With r2SCAN, we obtain for InPdZr2 (space group P4/mmm) a free-carrier plasma frequency of 4.47 eV, an RMS Fermi velocity of 4.73 ×10⁵ m/s, a ρλ of 12.5 ×10⁻¹⁶ Ω m², a smallest principal plasma frequency of 4.40 eV, a largest intraband plasma frequency of 4.61 eV and a resistivity × MFP along the best axis of 11.9 ×10⁻¹⁶ Ω m².
Calculations on Pd2MgSc3 (space group P4/mmm) with r2SCAN yield a free-carrier plasma frequency of 4.57 eV, an RMS Fermi velocity of 4.93 ×10⁵ m/s, a ρλ of 12.1 ×10⁻¹⁶ Ω m², a smallest principal plasma frequency of 3.43 eV, a largest intraband plasma frequency of 5.04 eV and a resistivity × MFP along the best axis of 10.2 ×10⁻¹⁶ Ω m².
With r2SCAN, we obtain for CuInGa3 (space group P21/m) a free-carrier plasma frequency of 7.04 eV, an RMS Fermi velocity of 10.4 ×10⁵ m/s, a ρλ of 11.0 ×10⁻¹⁶ Ω m², a smallest principal plasma frequency of 5.82 eV, a largest intraband plasma frequency of 7.86 eV and a resistivity × MFP along the best axis of 9.16 ×10⁻¹⁶ Ω m².
Calculations on VPuCsS4 (space group P2_1/m) with r²SCAN+rVV10 yield a free-carrier plasma frequency of 0.72 eV, an RMS Fermi velocity of 1.37 ×10⁵ m/s, a ρλ of 135 ×10⁻¹⁶ Ω m², a smallest principal plasma frequency of 0.07 eV, a largest intraband plasma frequency of 0.96 eV and a resistivity × MFP along the best axis of 78.6 ×10⁻¹⁶ Ω m².
Calculations on AuCa2P (space group Amm2) with r2SCAN yield a free-carrier plasma frequency of 0.67 eV, an RMS Fermi velocity of 1.90 ×10⁵ m/s, a ρλ of 237 ×10⁻¹⁶ Ω m², a smallest principal plasma frequency of 0.42 eV, a largest intraband plasma frequency of 0.77 eV and a resistivity × MFP along the best axis of 193 ×10⁻¹⁶ Ω m².
With r2SCAN, we obtain for rock-salt TiC (space group Fm-3m) a free-carrier plasma frequency of 3.83 eV, an RMS Fermi velocity of 6.78 ×10⁵ m/s and a ρλ of 23.3 ×10⁻¹⁶ Ω m².
With r2SCAN, we obtain for AuCo2Y3 (space group P4/mmm) a free-carrier plasma frequency of 3.55 eV, an RMS Fermi velocity of 4.57 ×10⁵ m/s, a ρλ of 19.6 ×10⁻¹⁶ Ω m², a smallest principal plasma frequency of 2.05 eV, a largest intraband plasma frequency of 4.10 eV and a resistivity × MFP along the best axis of 15.2 ×10⁻¹⁶ Ω m².
With r2SCAN, we obtain for Ir3RhFe6 (space group P2_1/m) a free-carrier plasma frequency of 4.43 eV, an RMS Fermi velocity of 4.75 ×10⁵ m/s, a ρλ of 16.5 ×10⁻¹⁶ Ω m², a smallest principal plasma frequency of 4.32 eV, a largest intraband plasma frequency of 4.56 eV and a resistivity × MFP along the best axis of 15.9 ×10⁻¹⁶ Ω m².
With r2SCAN, we obtain for GaPdHo (space group Pnma) a free-carrier plasma frequency of 4.00 eV, an RMS Fermi velocity of 4.81 ×10⁵ m/s, a ρλ of 15.4 ×10⁻¹⁶ Ω m², a smallest principal plasma frequency of 3.22 eV, a largest intraband plasma frequency of 4.37 eV and a resistivity × MFP along the best axis of 12.8 ×10⁻¹⁶ Ω m².
Calculations on Cu3Mg2Ge (space group P6_3/mmc) with r2SCAN yield a free-carrier plasma frequency of 5.22 eV, an RMS Fermi velocity of 8.53 ×10⁵ m/s, a ρλ of 15.7 ×10⁻¹⁶ Ω m², a smallest principal plasma frequency of 4.45 eV, a largest intraband plasma frequency of 6.50 eV and a resistivity × MFP along the best axis of 10.1 ×10⁻¹⁶ Ω m².
Calculations on Pd2ScGe (space group Cmcm) with r2SCAN yield a free-carrier plasma frequency of 3.76 eV, an RMS Fermi velocity of 4.69 ×10⁵ m/s, a ρλ of 18.3 ×10⁻¹⁶ Ω m², a smallest principal plasma frequency of 2.61 eV, a largest intraband plasma frequency of 5.15 eV and a resistivity × MFP along the best axis of 10.7 ×10⁻¹⁶ Ω m².
With r2SCAN, we obtain for InAu4Ca3 (space group R-3m) a free-carrier plasma frequency of 4.54 eV, an RMS Fermi velocity of 6.69 ×10⁵ m/s, a ρλ of 17.2 ×10⁻¹⁶ Ω m², a smallest principal plasma frequency of 4.22 eV, a largest intraband plasma frequency of 4.68 eV and a resistivity × MFP along the best axis of 15.8 ×10⁻¹⁶ Ω m².
With r2SCAN, we obtain for Ga2Mg9Sr (space group I4_1/amd) a free-carrier plasma frequency of 3.29 eV, an RMS Fermi velocity of 4.38 ×10⁵ m/s, a ρλ of 21.8 ×10⁻¹⁶ Ω m², a smallest principal plasma frequency of 3.08 eV, a largest intraband plasma frequency of 3.68 eV and a resistivity × MFP along the best axis of 18.5 ×10⁻¹⁶ Ω m².
With r2SCAN, we obtain for AuY3C (space group Pnma) a free-carrier plasma frequency of 1.75 eV, an RMS Fermi velocity of 1.88 ×10⁵ m/s, a ρλ of 34.2 ×10⁻¹⁶ Ω m², a smallest principal plasma frequency of 1.41 eV, a largest intraband plasma frequency of 2.23 eV and a resistivity × MFP along the best axis of 23.1 ×10⁻¹⁶ Ω m².
With r2SCAN, we obtain for NbSb (space group Cmcm) a free-carrier plasma frequency of 2.55 eV, an RMS Fermi velocity of 3.42 ×10⁵ m/s, a ρλ of 27.7 ×10⁻¹⁶ Ω m², a smallest principal plasma frequency of 2.51 eV, a largest intraband plasma frequency of 2.58 eV and a resistivity × MFP along the best axis of 25.2 ×10⁻¹⁶ Ω m².
With r2SCAN, we obtain for Nb2Mn3Ni (space group P63/mmc) a free-carrier plasma frequency of 1.92 eV, an RMS Fermi velocity of 1.47 ×10⁵ m/s, a ρλ of 21.7 ×10⁻¹⁶ Ω m², a smallest principal plasma frequency of 1.78 eV, a largest intraband plasma frequency of 2.16 eV and a resistivity × MFP along the best axis of 17.2 ×10⁻¹⁶ Ω m².
With r2SCAN, we obtain for Ni6RhZn2 (space group C2/m) a free-carrier plasma frequency of 4.58 eV, an RMS Fermi velocity of 3.22 ×10⁵ m/s, a ρλ of 9.96 ×10⁻¹⁶ Ω m², a smallest principal plasma frequency of 4.41 eV, a largest intraband plasma frequency of 4.75 eV and a resistivity × MFP along the best axis of 9.42 ×10⁻¹⁶ Ω m².
Calculations on Pd2CoSe6 (space group C2/m) with r²SCAN+rVV10 yield a free-carrier plasma frequency of 2.52 eV, an RMS Fermi velocity of 4.22 ×10⁵ m/s, a ρλ of 36.6 ×10⁻¹⁶ Ω m², a smallest principal plasma frequency of 1.52 eV, a largest intraband plasma frequency of 3.08 eV and a resistivity × MFP along the best axis of 27.5 ×10⁻¹⁶ Ω m².
With r2SCAN, we obtain for Hf3Zr3In2 (space group Pmmm) a free-carrier plasma frequency of 3.40 eV, an RMS Fermi velocity of 3.63 ×10⁵ m/s, a ρλ of 16.1 ×10⁻¹⁶ Ω m², a smallest principal plasma frequency of 3.24 eV, a largest intraband plasma frequency of 3.57 eV and a resistivity × MFP along the best axis of 15.0 ×10⁻¹⁶ Ω m².
Calculations on Ta10Ge6C (space group P-31m) with r2SCAN yield a free-carrier plasma frequency of 3.40 eV, an RMS Fermi velocity of 3.84 ×10⁵ m/s, a ρλ of 17.4 ×10⁻¹⁶ Ω m², a smallest principal plasma frequency of 3.29 eV, a largest intraband plasma frequency of 3.62 eV and a resistivity × MFP along the best axis of 15.9 ×10⁻¹⁶ Ω m².
Calculations on Fr2Rb2CuO2 (space group C2/m) with r²SCAN+rVV10 yield a free-carrier plasma frequency of 1.49 eV, an RMS Fermi velocity of 4.05 ×10⁵ m/s, a ρλ of 92.6 ×10⁻¹⁶ Ω m², a smallest principal plasma frequency of 0.26 eV, a largest intraband plasma frequency of 2.07 eV and a resistivity × MFP along the best axis of 50.9 ×10⁻¹⁶ Ω m².
With r2SCAN, we obtain for Ir2MnHf3 (space group Cmmm) a free-carrier plasma frequency of 4.73 eV, an RMS Fermi velocity of 7.18 ×10⁵ m/s, a ρλ of 15.9 ×10⁻¹⁶ Ω m², a smallest principal plasma frequency of 3.38 eV, a largest intraband plasma frequency of 6.40 eV and a resistivity × MFP along the best axis of 8.66 ×10⁻¹⁶ Ω m².
With r2SCAN, we obtain for GaZn3Ir2Ca2 (space group Cm) a free-carrier plasma frequency of 3.68 eV, an RMS Fermi velocity of 5.39 ×10⁵ m/s, a ρλ of 21.7 ×10⁻¹⁶ Ω m², a smallest principal plasma frequency of 2.30 eV, a largest intraband plasma frequency of 4.29 eV and a resistivity × MFP along the best axis of 17.1 ×10⁻¹⁶ Ω m².
Calculations on CoLu2Ge2 (space group C2/m) with r2SCAN yield a free-carrier plasma frequency of 2.33 eV, an RMS Fermi velocity of 2.86 ×10⁵ m/s, a ρλ of 28.0 ×10⁻¹⁶ Ω m², a smallest principal plasma frequency of 1.85 eV, a largest intraband plasma frequency of 2.94 eV and a resistivity × MFP along the best axis of 18.9 ×10⁻¹⁶ Ω m².